tetragonal (P42/nmc) HfO2 with Si on 6.25% of the cation sites, with the dopants filling adjacent cation planes in turn, normal to the polar phase's c axis, stress-free, Hf30Si2O64 cell
functional: HSE06 on r2SCAN+rVV10 geometries
remark: not checked against measurements; the tetragonal cell is distorted, and is tetragonal only on average
top of the occupied states relative to that of the polar Pca2_1 phase, anion-aligned: -0.09 eV
ΔE$_{C}$ relative to the polar Pca21 phase (aligned at the anions): -0.02 eV

the gas-phase dissociative electron attachment e⁻ + TiOF → TiF⁻ + O
functional: B2GP-PLYP-D3(BJ)//ωB97X-D3(BJ)
remark: not checked against measurements
reaction threshold energy from thermochemistry at 0 K: 6.03 eV

bare Cu(111) slab, reaction Ru(tmm)(CO)3 → Ru(CO)3* + tmm* (Ru(tmm)(CO)3 = tricarbonyl(trimethylenemethane)ruthenium) at a full inhibitor layer of hexanethiol (bound by HexSH → C6H13S* + ½ H2; 6.1 per nm²), 1.48 nm² periodic slab, gas held at 10 Pa
functional: transition-state theory on r2SCAN+rVV10
remark: not checked against measurements; from a constrained structure, not a true saddle; the inhibitors move aside, over an unknown barrier; with estimated vibrations
Arrhenius activation energy referenced to the adsorbed state at 250 °C: 7.82 eV
log10 of the forward prefactor in s⁻¹ at 250 °C, with the adsorbed state as the initial state: 13.3
log k (base 10, k in s⁻¹) for the surface reaction from the adsorbed state at 250 °C: -62.1
log10 of the reaction probability at 250 °C: -77.7

nitrogen substituting for oxygen in amorphous InGaZnO$_{4}$ with a low density of 4.75 g/cm³, E$_{F}$ at the CB minimum, chemical potentials set to half the N$_{2}$ and O$_{2}$ energies, oxygen site previously 1.83 Å from Ga, 2.00 Å from Zn and 2.06 Å from In
functional: r2SCAN
remark: a learned potential made the glass; not checked against measurements, and a related check on crystals missed; one site in one model
ΔE$_{f}$ (charge +1): 5.66 eV
ΔE$_{f}$ (charge -1): 4.09 eV

a-InGaZnO (In:Ga:Zn = 4:1:1), O atom (neighbours Zn at 1.92 Å (which has 4 O), In at 2.16 Å (6 O), In at 2.17 Å (6 O), In at 2.24 Å (5 O)), non-defective cell, melt-quench realization 4, spectrum broadened by 1 eV, photon energies calibrated using the experimental ZnO peak
functional: r2SCAN with half a core hole
remark: such values missed their lab check; a learned potential made the glass
leading-edge position of the O K-edge XAS at σ$_{abs}$ = 0.25 Mb: 532.01 eV
O K-edge absorption centroid position in the 528–548 eV window: 538.40 eV
position of the 1st of 2 absorption peaks at the O K edge: 533.6 eV
energy of the 2nd of 2 peaks in the O K-edge XANES: 538.2 eV

gaseous P(OEt), name: ethoxophosphorus
functional: binary-encounter-Bethe (BEB) theory on Hartree-Fock orbitals with an ωB97M-V threshold
remark: not checked against measurements
Maxwell-averaged electron ionisation rate coefficient ⟨σv⟩ at T$_{e}$ = 2 eV: 4e-16 m³/s
Maxwell-averaged electron ionisation rate coefficient ⟨σv⟩ at T$_{e}$ = 3 eV: 2.5e-15 m³/s
Maxwell-averaged electron ionisation rate coefficient ⟨σv⟩ at T$_{e}$ = 5 eV: 1.4e-14 m³/s
Maxwell-averaged electron ionisation rate coefficient ⟨σv⟩ at T$_{e}$ = 10 eV: 7e-14 m³/s

Ti-terminated rock-salt TiN(111) / bcc Mo(110) junction, layers bottom-up, 9:10 surface cells, max. strain 0.7%, close-packed directions parallel
functional: PBEsol + Landauer transport
remark: the same calculation in r2SCAN missed its lab check on sharp joins of pure metals; an idealized interface
areal resistance: 1.43 fΩ m²
average electron backscattering probability at the interface for incidence from the lower TiN: 65.9 %
1 − T̄ for electrons incident from the upper Mo (T̄ = mean transmission probability): 62.3 %
area-normalised Landauer conductance, G/A: 0.4499 ×10¹⁵ S/m²

amorphous-phase Si$_{2}$N$_{2}$O, reaction Si-N + H2O → Si-OH + H-N of one molecule with one Si-N bond, one representative bond, d(Si–N) = 1.75 Å, forming ∠Si–N–Si = 90° and 151°, attacked Si bound to 4 N, leaving N to 3 Si
functional: r2SCAN on r2SCAN+rVV10 geometries
remark: not checked against measurements; a learned potential made the glass; other bonds change too
reactant complex energy with respect to the isolated molecule and the empty glass: 0.30 eV

InP, antimony-for-indium substitution ($\mathrm{Sb_{In}}$), 1E20 defects/cc, defect charge +2, free-carrier scattering off
functional: PBEsol (partly with r2SCAN force constants) + T-matrix and Boltzmann transport
remark: the same calculation in r2SCAN missed its lab check on dopants that give free carriers; the defect's scattering is probably a little low
lattice thermal conductivity (T = 300 K, boundary mean free path Λ$_{b}$ = 20 nm): 3.80 W/m·K
lattice thermal conductivity (T = 300 K, boundary mean free path Λ$_{b}$ = 100 nm): 8.89 W/m·K
lattice thermal conductivity (T = 300 K, boundary mean free path Λ$_{b}$ = 1000 nm): 20.0 W/m·K

amorphous TiO$_{2}$ with 4.1 OH/nm², reaction O-H* + MoO2Cl2 → O-MoO2Cl* + HCl at a full inhibitor layer of acetylacetone (enol) (bound by Hacac + OH* → C5H7O2* + H2O; 2.0 per nm²), less one molecule per cell,, 1.46 nm² periodic slab, gas held at 10 Pa
functional: transition-state theory on optB88-vdW//r2SCAN+rVV10
remark: not checked against measurements; from a constrained structure, not a true saddle; one patch of a glass that a learned potential made; with estimated vibrations
Arrhenius activation energy referenced to the adsorbed state at 400 °C: 0.63 eV
log k (base 10, k in s⁻¹) for the surface reaction from the adsorbed state at 400 °C: 7.8
log10 of the reaction probability at 400 °C: -1.4

(2×1)-reconstructed Si(100) carrying one F on every dimer atom, etch step F2(g) → F (on a further Si) + F (on its neighbour Si and the site's own Ge), with the surface's Si-Ge (the named bond) parted (the first reaction of F2 near the Ge-Si back bond of (*Si)2(*SiF)GeF; Ge in place of the reacting Si atom), 1.18 nm² slab cell
functional: transition-state theory on HSE06-D3(BJ)//r2SCAN+rVV10
remark: r2SCAN+rVV10 missed its lab check on barriers; another bond may react more easily
log10 of the reaction rate per free site (s⁻¹) from the gas at 1 Torr and 25 °C: 0.3
log10 of the reaction rate per free site (s⁻¹) from the gas at 1 Torr and 250 °C: 1.6
log10 of the reaction rate per free site (s⁻¹) from the gas at 1 Torr and 600 °C: 2.4

reaction Ir(MeCp)(chd)* → Ir(chd)* + (MeCp)* on Ir(111), chd: 1,3-cyclohexadiene
functional: harmonic transition-state theory on RPBE//rev-vdW-DF2
remark: the path may rise further; only an estimate, as no saddle converged; the reactant is unbound in this method, so this means little
lg(k$_{fwd}$/s⁻¹) at 200 °C: 2.3
lg(k$_{fwd}$/s⁻¹) at 300 °C: 4.0
lg(k$_{fwd}$/s⁻¹) at 400 °C: 5.2

wurtzite AlN with Ca on 25% of the cation sites and Zr on 25% of the cation sites, stress-free, one quasi-random Al24Ca12Zr12N48 cell
functional: r2SCAN+rVV10
crystal density: 3.830 g/cm³
effective polar phonon frequency perpendicular to c: 506 1/cm
effective polar phonon frequency parallel to c: 394 1/cm

one Pt atom on free-standing monolayer 1H-NbS2 with one S vacancy in the upper face, at the transition state for passing through
functional: rev-vdW-DF2
deformation energy, E$_{def}$, of the 2D sheet: 3.20 eV

TiC (Fm$\bar{3}$m), randomly located titanium vacancy defects (V_Ti), mean over directions with stationary atoms, defect-to-lattice-site ratio 2.9:100, or 6% of the titanium positions
functional: LDA + Kubo-Greenwood on PBEsol geometries
remark: not checked against measurements
ρ$_{res}$: 95.1 uOhm cm
residual electrical resistivity normalized by defect concentration: 33 μΩ cm per % of sites

gas-phase dissociative ionization e⁻ + HfPh(OMe)3 → HfPh(OMe)2⁺ (rearranged) + OCH3 + 2 e⁻
functional: r2SCAN-D4//ωB97X-D3(BJ)
remark: not checked against measurements
reaction threshold energy from thermochemistry at 0 K: 10.73 eV

bare Pt(111) slab, dicarbonyl(methylcyclopentadienyl)(nitrosyl)molybdenum adsorbed, in-plane cell area 1.07 nm²
functional: r2SCAN+rVV10
remark: its electronic state is in doubt
change in the cell's dipole moment on adsorption (positive if its positive end points outward): 0.68 e Å
ΔΦ$_{ads}$: -1.16 eV
zero-point energy correction to the adsorption energy: 0.00 eV
entropy of adsorption in the harmonic approximation at 250 °C and 1 bar: -215 J/(mol K)

Ru (Fm$\bar{3}$m), 1/2[1$\bar{1}$0](111) slip
functional: r2SCAN
remark: not checked against measurements; the true top may lie between two points
γ$_{us}$ (normal and lateral relaxation): 545 mJ/m²
fractional slip displacement at the energy maximum, with lateral as well as normal relaxation: 0.77

Al$_{4}$CoLa (Pmma), r2SCAN-relaxed structure, b < c < a
functional: HSE06 + Boltzmann transport with a constant mean free path
remark: not checked against measurements
orbital magnetoresistance with the field perpendicular to the current (three-axis average, field × mean free path = 100 T nm): 4.5 %
orbital magnetoresistance with the field perpendicular to the current (three-axis average, field × mean free path = 1000 T nm): 110 %
orbital magnetoresistance with field parallel to current (average of three axes, B times mean free path = 100 T nm): 1.2 %
orbital magnetoresistance with field parallel to current (average of three axes, B times mean free path = 1000 T nm): 9.1 %

O-deficient site (V_O) with 2 H added, close to the a-Al$_{2}$O$_{3}$/a-InGaZn$_{4}$O$_{7}$ interface, depth in a-Al$_{2}$O$_{3}$ = 0.7 Å, relative to interface 1
functional: r2SCAN
remark: one site in one model; includes a wider rearrangement of the stack; a lower structure may be missing; the passivant doesn't stay bonded at the defect; not checked against measurements
ΔE$_{pass}$ relative to H$_{2}$ molecules, E$_{F}$ at mid-gap of a-InGaZn$_{4}$O$_{7}$ (negative = exothermic): -2.57 eV

amorphous SiO2 with 4.1 Si-CH3 per nm², surface C atom (bonded to 3 H, and to Cl of the adsorbate; 0.9 Å below the adsorbate-free surface's top heavy atom) beside reacted Cl2 (split into CH3Cl (with CH3 from the slab, with no bond to the surface) and Cl (on Si)), coverage 0.69 per nm²
functional: HSE06 ΔSCF on r2SCAN+rVV10 geometries
remark: its lab check passed, but had no case like this; one small patch, and a learned potential made the glass; other products may be lower
C 1s core-electron binding energy (CEBE) from the adsorbate-free substrate's vacuum level on a scale anchored to one measured line: 291.19 eV

CCHCHC adsorbate on a Si/Ti-terminated (131) slab of C54-type TiSi$_{2}$ (bulk axes a < b < c)
functional: rev-vdW-DF2
remark: this method missed its lab check
formation energy relative to CH$_{4}$(g) and H$_{2}$(g): 4.26 eV

otherwise H-terminated diamond (111) surface, reaction C2H2(g) → C2H2* (addition to dangling bonds; one C atom bonds to the bare site) at a bare C atom, with an H-terminated C neighbour, 0.88 nm² supercell
functional: transition-state theory on ωB97M-V//r2SCAN+rVV10
remark: r2SCAN+rVV10 missed its lab check on barriers
log10 of the reaction rate per free site in s⁻¹ from the gas at 1 Torr and 700 °C: 2.3
log10 of the reaction rate per free site in s⁻¹ from the gas at 1 Torr and 900 °C: 2.5
log10 of the reaction rate per free site in s⁻¹ from the gas at 1 Torr and 1100 °C: 2.7

gas-phase ion-pair formation e⁻ + SnF(dmamp) → Sn(dmamp)⁺ + F⁻ + e⁻, dmamp: 1-dimethylamino-2-methyl-2-propoxo
functional: r2SCAN-D4//ωB97X-D3(BJ)
remark: not checked against measurements
reaction threshold energy from thermochemistry at 0 K: 7.59 eV

Mo(110) (clean surface), C atom (bonded to 3 H and S) of intact adsorbed MeSO3H, areal coverage of 0.89 per square nanometer
functional: RPBE ΔSCF on r2SCAN+rVV10 geometries
remark: its lab check passed, but had no case like this; at best metastable, as a reacted form is lower; the hole is probably overscreened in this small cell; a charge-transfer final state, so the main line may lie higher
E$_{B}$(C 1s) (E$_{F}$ = 0, calibrated to one experimental line): 287.09 eV

Rh (Fm-3m), Mo migration by the vacancy mechanism, path: the lowest for long-range travel, on Rh's site, paired with a vacancy of Rh
functional: PBEsol
remark: this method missed its lab check
lowest principal value of the elastic dipole difference, saddle point minus orientation-averaged ground state (positive = expansive): 0.0 eV
middle eigenvalue of ΔP = P$_{saddle}$ − ⟨P$_{ground}$ state⟩, with ⟨ ⟩ the average over orientations (positive for lattice expansion): 0.2 eV
largest principal value of the saddle-point elastic dipole tensor relative to the orientationally averaged ground-state dipole tensor (positive for lattice expansion): 11.0 eV

Si$_{0.5}$Ge$_{0.5}$(100) with each Si–Ge dimer capped by OH at Si and H at Ge, alternating sides along the row, etch step (*Ge)(*GeH)(*Si)Si(OH) + HBr(g) → (*Ge)(*GeH)(*Si)SiBr + H2O(g) (HBr replacing OH), initial coordination shell of Si: O at 1.66 Å, Si at 2.36 Å, two Ge at 2.40 and 2.47 Å, rupture of the 1.66 Å bond, supercell area 1.22 nm²
functional: r2SCAN+rVV10
remark: not checked against measurements; one random arrangement of the alloy
initial-state adsorption energy E$_{ad}$ (negative for binding): -0.47 eV
E$_{rxn}$ (non-interacting products minus non-interacting reactants): -0.30 eV
ΔE (separated reactants → adsorbed products): -0.71 eV
desorption energy of the gas-phase product: 0.41 eV

N on O's site in amorphous In-Zn oxide (In:Zn = 1:5)
functional: HSE06
remark: a learned potential made the glass; not checked against measurements, and a related check on crystals missed; the sites that gave a value needn't be typical
standard deviation across sites of the reaction energy ΔE for V_O (q = 0) + ½N$_{2}$ → filled vacancy (q = -1) at E$_{F}$ = E$_{CBM}$: 0.39 eV
standard deviation across sites of the reaction energy ΔE for V_O (q = +2) + ½N$_{2}$ → filled vacancy (q = -1) at E$_{F}$ = E$_{CBM}$: 0.72 eV

gaseous Lu(OMe)3
functional: PBE0-D3(BJ)
dipole moment: 0.06 D
HOMO eigenvalue: -7.05 eV
calculated frontier orbital energy gap: 5.52 eV
vibrational zero-point energy: 321.7 kJ/mol
standard molar entropy S°_m(298 K): 495 J/(mol K)
harmonic wavenumber of the strongest infrared band: 1208 1/cm

clean TiN(100) slab, Mo atom (in F5Mo; bonded to 5 F, and to N of the surface) of the adsorbed product of the step MoF6 → MoF5* + F*, areal coverage of 0.86 per square nanometer
functional: PBEsol ΔSCF on r2SCAN+rVV10 geometries
remark: its lab check passed, but had no case like this; the program warned about the relaxation's electronic state; may be in another magnetic state; its calibration, in a metal, may not carry over; the product may have lower forms; less sure for a transition metal in a compound
E$_{B}$(Mo 3d5/2) (E$_{F}$ = 0, calibrated to one experimental line): 228.92 eV

amorphous In-Ga-Zn oxide (In:Ga:Zn = 2:1:2), O atom (bonded to 3 In and 1 Zn; 3.52 Å from the defect) at interstitial H (charge -1; as H on metal; nearest metals In at 1.8 Å, Zn at 1.8 Å, In at 3.0 Å, Zn at 3.1 Å and Zn at 3.2 Å)
functional: LAK on r2SCAN geometries
remark: such values missed their lab check; a learned potential made the glass; usually not the lowest form at this charge
C_Q (e²qQ/h) of ¹⁷O: 3.58 MHz

the gas-phase reaction MoCl2(NH2)3 → MoCl(NH2)3 + Cl
functional: a collision-limit estimate on PBE0-D3(BJ)
remark: not checked against measurements; a ground state's spin is unsure
log10(k∞,max/s⁻¹) at 200 °C: -18.0
log10(k∞,max/s⁻¹) at 300 °C: -11.7
log10(k∞,max/s⁻¹) at 400 °C: -7.3